DFT results

Formula & Symmetry & Case & Functional & Remark & Work function [eV] \\
\hline
Ba2SrIn & I-4 & (100) surface, 14.1 Å film & rev-vdW-DF2 & - & 2.4 \\
La2Pd2Cu & Immm & (100) slab, 4.5 Å thin film & HISS+SOC & - & 2.9 \\
TiNbV & P4/nmm & (110) surface, 8.9 Å film & DFT (PBEsol) & - & 4.6 \\
Nb4WSi3 & I4/mcm & (101) slab, 9.0 Å thin film & HISS & - & 4.1 \\
La3RuSn & P2_1/m & (010) slab, 7.2 Å thin film & r2SCAN meta-GGA & - & 2.1 \\
BaCuCrTe3 & P2_1/m & (010) slab, 8.4 Å thin film & r2SCAN meta-GGA & - & 4.2 \\
Nb6Mo5Cu & Immm & (001) slab, 6.7 Å thin film & DFT (PBEsol) & - & 4.9 \\
CuAl4 & R-3m & (10-11) slab, 12.1 Å thin film & HSE06 hybrid DFT & - & 4.3 \\
Pt3Ni & R-3m & (11-20) slab, 4.1 Å thin film & HSE03 & - & 4.7 \\
Mg3Y2Au4 & P-3m1 & (10-10) slab, 4.1 Å thin film & MS0 & - & 3.1 \\
Ti2Ni2GeSi & Pmc2_1 & (010) slab, 14.0 Å thin film & vdW-DF-cx & - & 3.7 \\
RhPt2Ge4 & C2/m & (010) slab, 8.4 Å thin film & vdW-DF2 & - & 4.8 \\
Hf4NbZn5 & P4/mmm & (101) surface, 13.0 Å film & optB88-vdW & - & 4.2 \\
Ta2Rh2In & I4/mmm & (001) surface, 8.4 Å film & TM & - & 4.6 \\
RhCu5 & - & (010)-cut slab, around 7 angstroms thick, outermost copper swapped out for platinum & r2SCAN meta-GGA & - & 5.6 \\
Ag4Cu & P4/nmm & (100) slab, 4.3 Å thin film & r2SCAN meta-GGA & doubtful: the cell's symmetry or starting geometry may have kept it from a lower structure & 4.2 \\